{"formula": "Ir(Me-amd)(CO) adsorbed on Ir(111)", "case": "Me-amd: N,N'-dimethylacetamidinate", "xc": "rev-vdW-DF2", "shortest Ir(adsorbate)–Ir(surface) bond length [Å]": 2.48, "smallest bond length between N of the adsorbate and Ir of the surface [Å]": 2.08, "smallest bond length between C of the adsorbate and Ir of the surface [Å]": 2.02, "maximum C-N bond length within the adsorbate [Å]": 1.49, "intramolecular C–C bond length of the adsorbed species [Å]": 1.51, "Ir–N bond distance in the adsorbate [Å]": 2.14}